DFT results

Calculations on GeBiSbTe4 (space group R3m) with r²SCAN (remark: doubtful: it includes the strain energy of another functional's geometry) yield a formation energy of 0.04 eV per atom.
With GGA-PBEsol, we obtain for Co3NiSi4 (space group R3) (+1% (11-20) biaxial strain) a volume of 10.8 Å³ per atom.
Calculations on LiAgF2 (space group Cm) with AM05 yield a mean electron effective mass of 0.76 electron masses.
Calculations on LuScTa2O8 (space group P2) with r²SCAN yield a computed band gap of 4.69 eV.
Calculations on Rb2NiC2O6 (space group Fdd2) with r²SCAN yield a net magnetic moment of 0.00 μB per atom.
Calculations on WReSeTe3 (space group P3m1) with PBE+D3(BJ) yield a volume of 22.7 Å³ per atom.
With r²SCAN, we obtain for In2MnF4 (space group I4/mmm) a mean electron effective mass of 0.42 electron masses.
Calculations on M'-YTaO4 (space group P2/c) (started as Pc) with GGA-PBE yield an energy relative to the P2/c structure of 0.00 meV/atom.